{"formula": "ordered Hf₀.₅Ti₀.₅Se₂", "sg": "P2/m", "xc": "r²SCAN+rVV10", "compression modulus [GPa]": 36}
{"formula": "BaGeO₃", "sg": "P-1", "xc": "r²SCAN", "compression modulus [GPa]": 63}
{"formula": "thallium molybdenum telluride (TlMo₃Te₃)", "sg": "P6₃/m", "xc": "r²SCAN+rVV10", "compression modulus [GPa]": 43}
{"formula": "Hf3ZrSe8", "sg": "R-3m", "xc": "r²SCAN+rVV10", "compression modulus [GPa]": 33}